Q: What does PBEsol give for LaGaO3 (#221)?
A: The energy at which optical absorption first reaches 10 per micrometre is 4.195 eV, the spectral reflectance at 589 nm is 16.69 %, the n at 589 nm is 2.381, the imaginary part of the refractive index at 589 nm is 0.000, the n at 193 nm is 2.950 and the imaginary part of the refractive index at 193 nm is 1.056.

Q: What does PBEsol give for FeCo2Ni2 (#160) (+0.75% biaxial strain in the (0001) plane)?
A: The electronic density of states near the Fermi level (within about 0.2 eV) is 1.184 states/eV per atom, the spin polarisation of the electronic states near the Fermi level is -66.63 %, the highest spin magnetic moment among all atomic sites is 2.427 μB, the energy relative to the unstrained structure is 1.497 meV/atom and the average in-plane stress (tensile positive) is 3.062 GPa.

Q: What does MS0 give for Sc3RuCoGa4 (#174) (remark: doubtful: it includes the strain energy of another functional's geometry)?
A: The formation enthalpy is -0.65 eV per atom.

Q: What does HSE06 give for Cu2HgGeSeTe3 (Cm) (-1.2% biaxial strain in the (001) plane) (remark: doubtful)?
A: The calculated energy gap is 0.31 eV.